DFT results

amorphous InGaZnO4 of low density (4.75 g/cm³), O atom (of those within 4 Å) whose 1s level changes most at an O vacancy holding one H (charge +1) by r²SCAN ΔSCF (remark: not checked against measurements; a learned potential made the glass; some sites include a lasting rearrangement of the glass) -> O 1s binding energy shift scatter (1σ, 23 sites) 0.35 eV